Calculated properties

hydroxylated (101) face of α-cristobalite SiO2 with 4.9 OH nm⁻² present as single silanols, band of the scissor of OH2 bonded to Y (one mode per cell) at the reacting site after the step Y-O-H* + HfCl4 → Y-O-HfCl3* + HCl (earlier: YCp3 binds at O-H and loses Cp as CpH, then H2O replaces the grafted group's Cp with OH, releasing CpH (twice)), lateral cell size 1.6 nm² by PBEsol (remark: not checked against measurements; another conformer than in r2SCAN+rVV10; one OH had gained or lost an atom beforehand, which the equation doesn't show; the product may have lower forms; rough, from few k-points) => infrared band strength per cell, summed over the two in-plane axes 78 km/mol